First-principles data

Within RPBE//rev-vdW-DF2, atomic C adsorbed on Al-terminated D023-ZrAl3(110) (remark: the same calculation in rev-vdW-DF2 missed its lab check) is found to have a reaction energy of formation from gaseous CH$_{4}$ and gaseous H$_{2}$ of 2.37 eV. Al(hfac)(CH3) adsorbed on Rh(100) (hfac: hexafluoroacetylacetonate) was studied in optB88-vdW//rev-vdW-DF2 (remark: the same calculation in rev-vdW-DF2 missed its lab check), where its formation energy (reference states: Al(s), CH$_{4}$(g), H$_{2}$O(g), HF(g), H$_{2}$(g)) equals 5.02 eV. cyclo[CH2CH2CH2CH2CH] adsorbed on Pt(111) was studied in rev-vdW-DF2 (remark: this method missed its lab check), where its reaction energy of formation from gaseous CH$_{4}$ and gaseous H$_{2}$ equals 3.10 eV. SiH3SiH2 adsorbed on Si-terminated tetragonal MoSi2(112) precovered with 8.1 Cl per nm² (1.24 nm² cell) was studied in rev-vdW-DF2 (remark: this method missed its lab check on clean surfaces; the surface itself rearranges; the layer rearranges into a higher form than its reference, and a lower one may exist; the layer has a lower arrangement that the search missed; may include a further rebuilding of the surface), where its reaction energy of formation from gaseous SiH$_{4}$ and gaseous H$_{2}$ equals 0.28 eV and its ΔE$_{ads}$ relative to the clean surface (positive = weaker adsorption) equals 1.19 eV.